formula, system, functional, mean separation of the defect's carbon atom from 2 neighbouring oxygen atoms [Å], net μ_spin [μB]
low quartz (silica), "pair made of Li at an interstitial site and C replacing Si, C1-symmetric defect with net charge 0", r2SCAN, 1.346, 1